We ran r2SCAN+rVV10 on rev-vdW-DF2 geometries on an ordered monolayer of the phosphonic acid C11H23O3P (R-PO(OH)2 → RPO3H* + ½ H2, R = undec-10-enyl) on unmodified nickel (111) (3.85 molecules/nm², 1 per cell) (remark: not checked against measurements; uncertain by about 0.2 μB) and found that its adsorbate-induced shift in the spin moment of the FM slab is 0.2 μB per molecule. When an ordered monolayer of the carboxylic acid C12H22O2 (R-COOH → RCOO* + ½ H2, R = undec-10-enyl) on unmodified cobalt (0001) (5.44 molecules/nm², 2 per cell) is calculated with BEEF-vdW on rev-vdW-DF2 geometries (remark: not checked against measurements; uncertain by about 0.2 μB), the adsorbate-induced shift in the spin moment of the FM slab is 0.0 μB per molecule.